Calculated properties

Within transition-state theory on rev-vdW-DF2//r2SCAN+rVV10, the reaction O-AlMe(OiPr)* + H2O → O-AlMe(OH)* + iPrOH (co-reactant's ligand exchange; following O-H* + AlMe2(OiPr) → O-AlMe(OiPr)* + CH4; the grafted Al is bonded to one O and one OH of the surface) on hydroxylated α-cristobalite SiO2(101) (single silanols, 4.9 OH/nm²) (computational cell spanning 1.63 nm^2) (remark: r2SCAN+rVV10 missed its lab check on barriers; the products lie above the transition state) is found to have a log10 of the rate constant of crossing the barrier in s⁻¹ (from the adsorbed state, 100 °C) of 10.3, a log10 of the rate constant of crossing the barrier in s⁻¹ (from the adsorbed state, 200 °C) of 10.6, a log10 of the rate constant of crossing the barrier in s⁻¹ (from the adsorbed state, 300 °C) of 10.8 and a log10 of the rate constant of crossing the barrier in s⁻¹ (from the adsorbed state, 400 °C) of 10.9.

The etch step (*Si)CH3 + *Si-H → *Si-*Si + CH4(g) (CH4 leaving, with a neighbour's H; once the site has reacted with 2 H2) on 4H-SiC(000-1) surface with each topmost C atom terminated by one H atom (lateral cell size: 0.98 nm²) was studied in transition-state theory on r2SCAN+rVV10 (remark: this method missed its lab check on barriers; on the hexagonally stacked one of this polytype's two terraces), where its log10 of the rate constant of crossing the barrier in s⁻¹ (25 °C) equals -8.2, its log10 of the rate constant of crossing the barrier in s⁻¹ (250 °C) equals 1.4 and its log10 of the rate constant of crossing the barrier in s⁻¹ (600 °C) equals 6.5.

The etch step (*Ge)2(*GeH)Ge(OH) + HF(g) + HF(g) → (*Ge)(*GeH)GeF(OH) + *GeH + HF(g) (HF breaking the Ge-Ge back bond, with a second HF as the proton's relay) on Ge(100)-(2×1), with one OH and one H on each dimer, and every OH on the same side of the row (at the Ge that starts bonded to O at 1.80, Ge at 2.44, Ge at 2.45 and Ge at 2.52 Å, whose 2.44 Å bond breaks, 1.28 nm² cell) was studied in transition-state theory on HSE06-D3(BJ)//r2SCAN+rVV10 with a ωB97M-V cluster correction (remark: r2SCAN+rVV10 missed its lab check on barriers; the relay never takes the proton), where its log10 of the rate constant of crossing the barrier in s⁻¹ (from the adsorbed state, 25 °C) equals -21.3, its log10 of the rate constant of crossing the barrier in s⁻¹ (from the adsorbed state, 250 °C) equals -6.2 and its log10 of the rate constant of crossing the barrier in s⁻¹ (from the adsorbed state, 600 °C) equals 1.9.

Within transition-state theory on HSE06-D3(BJ)//r2SCAN+rVV10 with a CCSD(T) cluster correction, the etch step (*Si)SiF3 → *SiF + SiF2(g) (SiF2 leaving; once the site has reacted with 2 HF) on Si(110), with one H on each top Si atom (1.25 nm² cell) (remark: r2SCAN+rVV10 missed its lab check on barriers; a lower path may exist) is found to have a log10 of the rate constant of crossing the barrier in s⁻¹ (25 °C) of -19.3, a log10 of the rate constant of crossing the barrier in s⁻¹ (250 °C) of -5.2 and a log10 of the rate constant of crossing the barrier in s⁻¹ (600 °C) of 2.4.

The etch step (*N)2(*NH)SiCl + HF(g) + H2O(g) → (*N)2SiClF + *NH2 + H2O(g) (HF breaking the Si-N back bond (to *NH), with H2O as the proton's relay) on β-Si3N4(0001) surface with 6.0 Cl atoms and 6.0 NH groups per nm² (lateral cell size: 1.50 nm²) was studied in transition-state theory on HSE06-D3(BJ)//r2SCAN+rVV10 with a CCSD(T) cluster correction (remark: r2SCAN+rVV10 missed its lab check on barriers; a lower path may exist; the path runs on past a lower adduct), where its log10 of the rate constant of crossing the barrier in s⁻¹ (from the adsorbed state, 25 °C) equals -31.7, its log10 of the rate constant of crossing the barrier in s⁻¹ (from the adsorbed state, 250 °C) equals -14.3 and its log10 of the rate constant of crossing the barrier in s⁻¹ (from the adsorbed state, 600 °C) equals -5.2.

Within transition-state theory on r2SCAN+rVV10, the reaction O-SnMe(NMe2)2* + H2O → O-SnMe(NMe2)(OH)* + HNMe2 (co-reactant's ligand exchange; following O-H* + SnMe(NMe2)3 → O-SnMe(NMe2)2* + HNMe2; the grafted Sn is bonded to one O and one OH of the surface) on hydroxyl-covered β-Ga2O3(010) surface bearing 5.8 terminal and 5.8 bridging OH groups nm⁻² (1.37 nm² simulation cell) (remark: this method missed its lab check on barriers; a higher saddle may lie on the way; the barrier may be largely the molecule's release from another site) is found to have a log10 of the rate constant of crossing the barrier in s⁻¹ (from the adsorbed state, 300 °C) of 5.8 and a log10 of the rate constant of crossing the barrier in s⁻¹ (from the adsorbed state, 400 °C) of 6.7.

The ligand transfer O* + SiF4 → O-SiF3* + F*, which hands F to a top In atom (originally bonded to 5 O) on bare bixbyite-type In2O3(111) (in-plane supercell area: 1.78 nm2) was studied in transition-state theory on r2SCAN+rVV10 (remark: not checked against measurements; a higher saddle may lie on the way; the ligand ends on another atom; the saddle covers only a later part of the step), where its log10 of the rate constant of crossing the barrier in s⁻¹ (from the adsorbed state, 150 °C) equals 7.0, its log10 of the rate constant of crossing the barrier in s⁻¹ (from the adsorbed state, 250 °C) equals 8.2 and its log10 of the rate constant of crossing the barrier in s⁻¹ (from the adsorbed state, 350 °C) equals 9.0.

Within transition-state theory on HSE06-D3(BJ)//r2SCAN+rVV10, the etch step *OH + *OH → *O + H2O(g) (H2O forming from OH and a neighbouring OH; once the site has reacted with 2 HCl) on adsorbate-free (1-102) surface of alpha-phase Al2O3 (lateral cell size: 1.22 nm²) (remark: not checked against measurements; the initial surface may have a lower form; the products lie above the transition state) is found to have a log10 of the rate constant of crossing the barrier in s⁻¹ (25 °C) of -11.4, a log10 of the rate constant of crossing the barrier in s⁻¹ (250 °C) of -0.7 and a log10 of the rate constant of crossing the barrier in s⁻¹ (600 °C) of 5.0.